Calculated properties

Task: estimate the HSE06 on r2SCAN+rVV10 geometries result for a nonpolar o-phase (Pbcn) HfO2 (101) film with 8 layers of metal ions and vacuum on both sides (indices based on a 4.9 × 5.7 × 5.2 Å unit cell, bare surfaces) (remark: not checked against measurements; it may have no barrier to the lower form; only metastable).
Answer: surface formation energy (mean of both faces) 1.64 J/m^2, energy with respect to the bulk monoclinic (P21/c) phase 586.4 meV per cation and absolute value of the vacuum-level discontinuity across the film 0.00 eV

Q: What does r2SCAN+rVV10 give for a free-standing (110) film of 10 cation layers cut from rock salt (Fm-3m) ZnO (2×2 cell, with 5 H2O taken up on each face per 51 Å² cell) (remark: this method missed its lab check)?
A: The surface formation energy (mean of both faces, relative to the crystal and free H2O at 0 K) is -0.46 J/m^2 and the energy of adsorption on the initially bare film, per H2O (negative when energetically favoured) is -1.587 eV.

Task: estimate the HSE06 on r2SCAN+rVV10 geometries result for a free-standing (010) film of 4 cation layers cut from polar orthorhombic (Pca21) Hf0.5Zr0.5O2 (polar axis c, Hf and Zr in alternate planes, bare) (remark: not checked against measurements; it may have no barrier to the lower form; only metastable).
Answer: surface formation energy (mean of both faces) 1.81 J/m^2, energy with respect to the bulk monoclinic (P21/c) phase 816.7 meV per cation and absolute value of the vacuum-level discontinuity across the film 0.00 eV

As measured, Ni (Fm-3m) has a mean surface energy of 2.28 J/m² (crystal-vapor).
Task: estimate the r2SCAN+rVV10 on rescaled PBEsol geometries result for nickel(132) surface in Fm-3m, #225 (stepped surface with (111) terraces, unreconstructed) (remark: not checked against measurements).
Answer: surface formation energy 2.89 J/m^2

Task: estimate the LDA on r2SCAN+rVV10 geometries result for a free-standing θ-Al2O3(100) slab (C2/m) with 6 cation layers ((2×1) cell, 1 groups of 3 O, each group replaced by 2 N, on each face per 33 Å² cell, indexed on a 11.8 × 2.9 × 5.6 Å cell) (remark: not checked against measurements).
Answer: surface formation energy (mean of both faces, relative to the crystal and free NH3 and H2O at 0 K) 4.60 J/m^2, excess energy over bulk α (corundum, R-3c) and free NH3 and H2O at 0 K 907.8 meV per cation, E(parent) − E(α, corundum, R-3c) 127.8 meV per cation, reaction energy ΔE of the bare slab with NH3, giving off H2O, per 3 O removed and 2 N incorporated (ΔE < 0 favourable) 7.503 eV and absolute value of the vacuum-level discontinuity across the film 0.00 eV

Q: What does HSE06 on r2SCAN+rVV10 geometries give for a free-standing (110) film of 4 cation layers cut from rutile (P42/mnm) TiO2 (2×1 cell, with 1 × (3 O replaced by 2 N) on each face per 38 Å² cell) (remark: not checked against measurements)?
A: The surface formation energy (mean of both faces, relative to the crystal and free NH3 and H2O at 0 K) is 2.37 J/m^2, the reaction energy ΔE of the bare slab with NH3, giving off H2O, per 3 O removed and 2 N incorporated (ΔE < 0 favourable) is 4.512 eV, the absolute value of the vacuum-level discontinuity across the film is 0.00 eV and the ionisation energy change ΔIE from the bare film (bulk band-edge reference, two-face average) is -1.00 eV.

Experiment gives W (Im-3m) a mean surface energy of 2.8 J/m² (crystal-vapor).
Task: estimate the LDA on rescaled PBEsol geometries result for tungsten(311) surface in Im-3m, #229 (stepped surface with (211) terraces, unreconstructed) (remark: not checked against measurements).
Answer: surface formation energy 4.11 J/m^2

Task: estimate the LDA on r2SCAN+rVV10 geometries result for an unsupported GaN(100) film (NaCl structure, Fm-3m, 8 cation layers) (2×2 lateral supercell (A = 36 Å²), top and bottom surfaces each carrying 2 H2O) (remark: the same calculation in r2SCAN+rVV10 missed its lab check; it may have no barrier to the lower form; only metastable).
Answer: surface formation energy (mean of both faces, relative to the crystal and free H2O at 0 K) -1.42 J/m^2 and energy of adsorption on the initially bare film, per H2O (negative when energetically favoured) -2.968 eV